Computed values

Within PET-OMat-S (machine-learned potential), PdIn in Pm-3m (+3.6% biaxial strain in the (110) plane) is found to have a volume per atom of 18.7 Å3/atom.